First-principles data

Task: estimate the OFR2 result for the Cr-Al compound Cr3Al [Fm-3m, no. 225] (in the Co3Al lattice) (remark: doubtful).
Answer: magnetic moment per atom 0.7 μ_B/atom